## pristine (100) face of TiC, ordered monolayer of the phosphonic acid C4H11O3P (R-PO(OH)2 → RPO3H* + ½ H2, R = butyl), packing density 4.29 molecules/nm², 2 per supercell
BEEF-vdW on rev-vdW-DF2 geometries results
remark: this kind of calculation missed its lab check; such changes were mostly too negative
change in work function on coating: -0.07 eV

## adsorbate-free rutile-type TiO$_2$(110), ordered monolayer of the carboxylic acid C5H10O2 (R-COOH → RCOO* + H*, R = butyl, H* on a surface anion), packing density 3.49 molecules/nm², 2 per supercell
r²SCAN+rVV10 on rev-vdW-DF2 geometries results
remark: this kind of calculation missed its lab check; sensitive to the slab's thickness; such changes were mostly too negative; protons moved, so the layer isn't quite the equation's product
change in work function on coating (the step in the vacuum level, with no band bending): -1.82 eV

## hydroxylated wurtzite ZnO(0001), with 5.6 bridging OH per nm², ordered monolayer of the aminosilane C8H21NSi (O-H* + R-SiMe2(NMe2) → O-SiMe2R* + HNMe2, R = butyl), packing density 2.77 molecules/nm², 1 per supercell
BEEF-vdW on rev-vdW-DF2 geometries results
remark: this kind of calculation missed its lab check; the polar slab has an unscreened field; such changes were mostly too negative
change in work function on coating (the step in the vacuum level, with no band bending): 0.81 eV

## adsorbate-free rutile-type SnO$_2$(110), ordered monolayer of the carboxylic acid C12H24O3 (R-COOH → RCOO* + H*, R = 11-hydroxyundecyl, H* on a surface anion), packing density 2.33 molecules/nm², 1 per supercell
r²SCAN+rVV10 on rev-vdW-DF2 geometries results
remark: this kind of calculation missed its lab check; sensitive to the slab's thickness; such changes were mostly too negative
change in work function on coating (the step in the vacuum level, with no band bending): -1.86 eV

## clean Au(111) single-crystal surface, ordered monolayer of the amine C12H27N (R-NH2 → RNH2*, R = dodecyl), packing density 4.58 molecules/nm², 1 per supercell
r²SCAN+rVV10 on rev-vdW-DF2 geometries results
remark: this kind of calculation missed its lab check; such changes were mostly too negative; without the herringbone reconstruction
change in work function on coating: -2.77 eV

## clean Ni(111) single-crystal surface, ordered monolayer of the phosphonic acid C11H25O4P (R-PO(OH)2 → RPO3H* + ½ H2, R = 11-hydroxyundecyl), packing density 4.81 molecules/nm², 1 per supercell
BEEF-vdW on rev-vdW-DF2 geometries results
remark: this kind of calculation missed its lab check; such changes were mostly too negative
change in work function on coating: -0.49 eV

## pristine (110) face of RuO$_2$, ordered monolayer of the alcohol C8H18O (R-OH → RO* + H*, R = octyl, H* on a surface anion), packing density 5.1 molecules/nm², 2 per supercell
BEEF-vdW on rev-vdW-DF2 geometries results
remark: this kind of calculation missed its lab check; r2SCAN+rVV10's magnetism here may be an artefact; such changes were mostly too negative; protons moved, so the layer isn't quite the equation's product; without spin, though the layer may be magnetic
change in work function on coating: -1.29 eV

## clean Ru(0001) single-crystal surface, ordered monolayer of the carboxylic acid C8H8O2 (R-COOH → RCOO* + ½ H2, R = benzyl), packing density 3.97 molecules/nm², 2 per supercell
BEEF-vdW on rev-vdW-DF2 geometries results
remark: this kind of calculation missed its lab check; such changes were mostly too negative
change in work function on coating: -1.18 eV